Formula & Space group & System & Functional & Remark & Result & experimental value \\
\hline
trigonal NaSrCu$_2$Sb$_2$(0001) & P$\bar{3}$m1, No. 164 & - & r2SCAN+rVV10 & - & specific surface energy 0.50 J m-2 & - \\
triclinic TiTa$_2$O$_4$N$_2$ & P$\bar{1}$, No. 2 & - & r2SCANh & - & cell volume per atom 10.3 A^3/atom & - \\
Cu4Si2SeS5 & P1 & - & Meep, on r2SCAN with the gap of HSE06 & - & transmission of the wire grid at 248 nm 41 % & - \\
monoclinic Zn$_3$Al$_5$SiSb$_3$Te$_4$ & Pm, No. 6 & - & r2SCAN+rVV10 & - & E$_{form}$ -0.32 eV per atom & - \\
Li2Ca3N6 & P63/mcm & - & r2SCAN meta-GGA & the magnetic order is undecided & largest atom-resolved magnetic moment 0.06 Bohr magnetons; saturation magnetic polarisation J$_s$ 0.03 T; Fermi-level spin polarization magnitude 15 %; magnetic energy difference ΔE = E$_{other}$ − E$_{FM}$ (lowest-energy other order) 2 meV per magnetic atom & - \\
tetragonal FeNi & I4$_1$/amd, No. 141 & - & r2SCAN meta-GGA & - & mass per unit volume 8.42 g/cm³; ΔE vs. competing phases 47 meV atom⁻¹; Fermi-level density of states 0.82 per eV per atom & FeNi (tetrataenite, P4/mmm): density = 8.28 g/cm³ \\
monoclinic CaMgAl$_4$C$_4$ & P2/m, No. 10 & wavelength: 405, thickness: 400, diameter: 20, bias: 0.8, gap: HSE06, bands: semilocal & AMSET (on r2SCAN's bands) & - & μ$_e$ in the photodiode 130.7 cm²/(V s); mobility μ$_p$ of holes in the photodiode material 49.2 cm²/(V s) & - \\
Li3C12Te & P-3m1 & - & r2SCAN meta-GGA & - & E$_{form}$ -0.19 eV per atom & - \\
Cs3Ge & I-43m & - & r2SCAN meta-GGA & - & cell volume per atom 96.8 A^3/atom & - \\
triclinic NbNOF$_6$(112) & P$\bar{1}$, No. 2 & - & r2SCAN+rVV10 & - & specific surface energy 0.19 J m-2 & - \\
trigonal barium tetragermanate(20$\bar{2}$1) & P321, No. 150 & - & r2SCAN meta-GGA & - & specific surface energy 1.17 J m-2 & - \\
rhombohedral KZr$_5$N$_6$ & R$\bar{3}$m, No. 166 & - & r2SCAN meta-GGA & the magnetic order is undecided & largest atom-resolved magnetic moment 0.08 Bohr magnetons; saturation magnetic polarisation J$_s$ 0.03 T; Fermi-level spin polarization magnitude 54 % & - \\
CuAlSiO4 & R3 & - & r2SCAN+U & - & cell volume per atom 12.0 A^3/atom & - \\
monoclinic Ca$_2$Ge$_3$O$_8$ & C2/m, No. 12 & - & r2SCAN meta-GGA & - & cell volume per atom 11.6 A^3/atom & - \\
δ′-dititanium nitride & I4$_1$/amd, No. 141 & - & isotropic Eliashberg theory in r2SCAN & - & isotropic Migdal–Eliashberg critical temperature 0.0 K & - \\
monoclinic MgBe$_4$S$_5$(301) & P2$_1$, No. 4 & - & r2SCAN+rVV10 & - & specific surface energy 0.72 J m-2 & - \\
monoclinic Sc$_5$Se$_6$ & C2/m, No. 12 & - & r2SCAN meta-GGA & - & E$_{form}$ -1.94 eV per atom & - \\
trigonal Y$_3$Te$_2$I & P$\bar{3}$m1, No. 164 & - & r2SCAN+rVV10 & - & cell volume per atom 29.6 A^3/atom & - \\
rhombohedral BiScSe$_3$ & R3m, No. 160 & - & vdW-DF-cx & - & cell volume per atom 25.8 A^3/atom & - \\
cubic Li$_2$ZnGa & P$\bar{4}$3m, No. 215 & - & r2SCAN meta-GGA & - & computed VBM–CBM gap 0.00 eV & - \\
rhombohedral TmBiO$_3$ & R3c, No. 161 & - & a thermal average over PBEsol's bands (fitted to HSE06's) & - & HSE06 conductivity effective mass of electrons 0.678 m_0 & - \\
ScWC2 & R-3m & - & r2SCAN meta-GGA & - & E$_{form}$ -0.48 eV per atom & - \\
orthorhombic Sc$_2$SnS$_4$ & Pnma, No. 62 & - & r2SCAN meta-GGA & - & cell volume per atom 21.6 A^3/atom & - \\
trigonal InGa$_2$P$_3$ & P3m1, No. 156 & - & r2SCAN+rVV10 & - & cell volume per atom 21.8 A^3/atom & - \\